PbCd2ZnSe4 (space group Cm) by HSE → theoretical energy band gap 1.15 eV
Nb2Co2GaSb (space group I-42d) by PBEsol+DMFT → theoretical energy band gap 0.73 eV
CaMg2Ge2 (space group I4/mmm) by LDA+U+SOC → theoretical energy band gap 0.00 eV
MgCoNi3O8 (space group R-3m) by v2-sregTM → theoretical energy band gap 0.00 eV
In4Al2N3As3 (space group P3m1) by r²SCAN → theoretical energy band gap 0.00 eV
barium cuprate (BaCuO2) (space group Cmmm), uniaxially strained by +0.8% along [010] by BEEF-vdW → theoretical energy band gap 0.00 eV
LaLi3Al2 (space group P6/mmm), +1% axial strain along [11-20] at fixed cross-section by r²SCAN → theoretical energy band gap 0.00 eV
MoSeTe (space group Pm), (001) biaxial strain, ε = -1% by MS1 → theoretical energy band gap 0.00 eV
ordered SbScSe1.5Te1.5 (space group R3m), (0001) biaxial strain, ε = -0.5% by r2SCAN+rVV10 → theoretical energy band gap 0.53 eV
CoGaAl (space group P4_2/mmc), uniaxially strained by +3% along [001] by HSE → theoretical energy band gap 0.00 eV
CdGa2 (space group I4/mmm), on the lattice of InGa2 by HSE (remark: doubtful: it relaxed to a cell whose proportions differ from the given one's by over 8%) → theoretical energy band gap 0.00 eV
C6H8As2O4 (space group P21/c) by M06-SX → theoretical energy band gap 0.00 eV
Al3SiCP2N (space group P1) by revM06 → theoretical energy band gap 2.03 eV
FeCo3Ni3 (space group P63/m) by HSE → theoretical energy band gap 0.00 eV
Zr2N2O (space group I4/mmm) by evGW@r2SCAN → theoretical energy band gap 2.99 eV
Sn6H16O4P2 (space group P-1) by HSE06+D3 → theoretical energy band gap 3.64 eV
Sn6Si3C (space group I-4m2), at 2 GPa by GGA-PBEsol → theoretical energy band gap 0.00 eV
V2PdAu (space group P4/mmm), on the lattice of V2PdCu by DFT-LDA → theoretical energy band gap 0.00 eV
VCoGe2 (space group P4/nmm), -0.5% biaxial strain in the (001) plane by HSE → theoretical energy band gap 0.00 eV
ordered LaAl0.25Ga0.75O3 (space group P-1) by HSE → theoretical energy band gap 5.78 eV
InGaO3 (space group P6_1), uniaxially strained by -3% along [0001] by r²SCAN → theoretical energy band gap 2.54 eV [experiment: unstrained InGaO3 (β-Ga2O3 type, C2/m): band gap 3.3 eV (approximate)]
CoGe2 (space group C2/m) by HSEsol → theoretical energy band gap 0.00 eV [experiment: CoGe2 (phase not stated): band gap 0 eV (metallic, no gap)]
In3N2P (space group Cmc2_1) by HSE12s → theoretical energy band gap 1.06 eV
In4AlN3As2 (space group Cm) by HISS → theoretical energy band gap 0.00 eV
Sc4AsS4 (space group C2/m) by HSEsol → theoretical energy band gap 0.00 eV
VPd3 (space group Pm-3m), +1% biaxial strain in the (001) plane, other dimensions held by r2SCAN-L → theoretical energy band gap 0.00 eV
Nb4FeCu3 (space group P4/mmm) by GGA-PBEsol → theoretical energy band gap 0.00 eV
La2Ir3CdSi4 (space group P-4m2), at 1.5 GPa by DFT-LDA → theoretical energy band gap 0.00 eV
Cs2CdGeO4 (space group I-4) by HSE → theoretical energy band gap 4.14 eV
In2TiF6 (space group C2/m) by PBEsol+U → theoretical energy band gap 1.28 eV
Ca3CoNb2O9 (space group P-3m1) by optB86b-vdW → theoretical energy band gap 0.00 eV
PAt3 (space group R-3) by r2SCAN+D3(BJ) → theoretical energy band gap 1.78 eV